Calculated properties

[HSE06] Y3Ge2 in P4/mbm, (100) surface, 3.8 Å film (remark: doubtful: it includes the strain energy of another functional's geometry): surface energy = 1.44 J/m2